| Compound | Space group | Case | Functional | Relative energy vs. the Pm ordering with 36% heteroatomic pairs [meV per atom] |
|---|---|---|---|---|
| ordered GaTe₀.₆₂₅Se₀.₃₇₅ | No. 6 | Pm atomic arrangement with 53% mixed pairs | rev-vdW-DF2 | -5.636 |